Calculated properties

Q: What does DFT (r2SCAN) give for a neutral B vacancy defect (VB) (site 4 of 4) in B₂NP (R3m) (32-atom supercell, elemental reference states)?
A: The formation energy is 2.83 eV.

Task: estimate the DFT-PBEsol result for a neutral Ag-on-Cl antisite in Cs2AgPbCl6 (I4/m) (40-atom cell).
Answer: density of states within about 0.4 eV of the Fermi level 0.153 states/eV per atom

Task: estimate the hybrid DFT (HSE06) result for the (10-10) surface of Cs2PbCl6 (P-3m1) (6.3 Å film).
Answer: surface energy 0.09 J/m2

Task: estimate the DFT (LDA) result for CaMgC₃ (calcium magnesium carbide) (Pmn2₁).
Answer: volume 14.0 Å³/atom

Task: estimate the DFT (r2SCAN) result for the (010) surface plane of double perovskite La₂NiPtO₆ (5.7-Å-thick slab).
Answer: ionization energy 5.21 eV

Q: What does DFT (r2SCAN) give for intermetallic Co₂PtNi (I4/mmm)?
A: The density of states within about 0.4 eV of the Fermi level is 0.806 states/eV per atom, the spin polarisation near the Fermi level is -65.45 % and the largest spin moment on one atom is 2.083 μB.

Task: estimate the WC result for Sr₂CaRuO₆ (strontium calcium ruthenium oxide) (Fm3̄m) (remark: not the ground state).
Answer: net magnetic moment 0.19 μB/atom

Q: What does BEEF-vdW give for a Ti substitutional on vanadium (Ti_{V}) (next to 8 V) in intermetallic V₇Co (Im3̄m) (1-in-28 replacement)?
A: The density of states within about 0.4 eV of the Fermi level is 1.395 states/eV per atom.